Calculated properties

r²SCAN predicts that NaCu2PSe4 (I-42m) has a cell volume per atom of 22 A^3/atom.

r²SCAN predicts that the (103) face of Ni-Zn-Al compound NiZnAl4 (I41/amd) (NM calculation) has a surface energy per unit area of 1.4 J m⁻².

r2SCANh gives Zn3Mo2O9 (P21/m) (remark: without LO-TO splitting) a maximum zone-center phonon frequency (no LO-TO splitting) of 998 1/cm.

r2SCAN+rVV10 predicts that HgGaSbTe (R3m) has a formation energy of -0.2 eV/atom.

r²SCAN predicts that the (10-11) face of Sc-Os-Zn compound Sc5OsZn4 (R-3m) has a surface energy per unit area of 1.6 J m⁻².

strained cells' levels (r2SCAN, without spin-orbit coupling) predicts that Al2TeS2 (I41md) has a hole deformation potential of 0.9 eV.

phonons alone in r2SCAN, at 300 K predicts that the Ti-Ni-In compound Ti2Ni2In (P42/mnm) has an electron mean free path λ at 300 K (r2SCAN, with any SOC correction) of 3.0 nm and a resistivity due to phonon scattering at 300 K, calculated with the r2SCAN functional and any correction for spin-orbit interaction of 60.87 μΩ-cm.

r²SCAN predicts that BaGa(BO3)F2 (P-62c) has a magnetization M of 0.0 Bohr magnetons per atom.

strained cells' stresses (r2SCAN) predicts that barium vanadium oxide (BaV2O6) (Pbcn) has an AMSET input longitudinal modulus of 111 GPa.

r²SCAN predicts that lithium copper niobium oxide (Li3CuNb4O12) (P1) has a cell volume per atom of 11 A^3/atom.

r2SCAN, for the best-conducting or the mean polarisation gives TiNiSi-type YPdAl (remark: above a zero of ε1 at 2.45 eV that is too damped to count) a ħω_p of the lowest plasmon (most conductive polarisation or polarisation average) of 13.96 eV.

r²SCAN predicts that a (010)-oriented SrCaYRuO6 surface (P21) has a surface energy per unit area of 1.3 J m⁻².

Boltzmann equation in r2SCAN gives BaSiN2 (Cmce) a relative coherence contribution to the lattice thermal conductivity at 300 K (r2SCAN) of 2.99 %, a lattice thermal conductivity anisotropy ratio κ_max/κ_min at 300 K (BTE, r2SCAN) of 2.62, a κ_lat along the lowest-conductivity axis (T = 300 K, BTE, r²SCAN) of 3.86 W/mK, an average frequency-normalised phonon broadening at 300 K at the r2SCAN level of 1.3 % and a mean κ_lat at T = 300 K obtained by solving the phonon Boltzmann equation with r2SCAN force constants of 7.71 W/mK.

r2SCAN+rVV10 predicts that AgCdInS3 (Cm) has a formation energy of -0.6 eV/atom.

r2SCAN+rVV10 predicts that the (71-2) face of copper magnesium indium sulfide (Cu2MgIn2S5) (Cm) has a surface energy per unit area of 0.7 J m⁻².

Meep, on r2SCAN predicts that erbium lead carbide (Er4Pb2C) (I4/mmm) has a wire-grid polarizer extinction ratio at 193 nm of 13.4 dB and a wire-grid polarizer transmittance at 193 nm of 29 %.